Calculated properties

compound & space group & case & method & remark & result \\
\hline
Pb$_3$SnSeTe$_3$ & P4/mmm, tetragonal & - & SCAN & - & bulk modulus B$_0$ 46 GPa \\
Co$_3$NiSiGe & Pm, monoclinic & - & PBE & - & formation energy -0.3 eV per atom \\
YInN$_2$ & P4/nmm, tetragonal & uniaxially strained by +1.6% along [110], zero transverse strain & PET-MAD-S 1.6+D3(BJ) (machine-learned potential) & - & E$_{strain}$ 2.884 meV/atom; longitudinal stress in uniaxial tension (+) or compression (−) 4.091 GPa \\
Ca$_2$TiSnO$_6$ & P4/mmm, tetragonal & - & SevenNet-0 (machine-learned potential) & - & c$_{44}$ 79.02 GPa \\
LaCoCuSi$_2$ & I$\bar{4}$m2, tetragonal & - & PBE & - & magnetic moment 0.1 μB/atom \\
CaCdCoAs$_2$ & I$\bar{4}$m2, tetragonal & - & PBE & - & mass density 5.870 g/cm³; mean nearest-neighbour (NN) spacing 2.740 angstrom; unit cell dimension a 4.041 angstrom; c lattice constant 12.52 angstrom; mean bond length between the Cd site and its 4 nearest neighbours 2.623 angstrom \\
CuMnSb & I$\bar{4}$m2, tetragonal & (100) biaxial strain, ε = +2% & r2SCAN & doubtful: the average over energy may be far from the value at the Fermi level itself, and can even change the other way & electronic DOS in a window of about ±0.4 eV centered on the Fermi energy 0.177 states/eV per atom \\
MgZnSSe & R3m, rhombohedral & - & RPBE & - & bulk modulus B$_0$ 54 GPa \\